Simulation summary

r²SCAN+rVV10 predicts that amorphous C:H (28 at.% H, ρ = 2.044 g/cm³) (remark: a learned potential made the glass) has a modulus of elasticity in tension of 188 GPa, an average coordination number Z of 3.21, a mean bond length of 1.444 Å, a formation energy of 0.288 eV/atom and a pressure (−Tr(σ)/3) of 5.2 GPa.

r²SCAN+rVV10 gives amorphous Si0.722N0.278:H (10 at.% H, ρ = 2.596 g/cm³) (remark: a learned potential made the glass) a modulus of elasticity in tension of 147 GPa, an average coordination number Z of 3.74, a mean bond length of 2.065 Å, a formation energy of -0.285 eV/atom and a pressure (−Tr(σ)/3) of 2.8 GPa.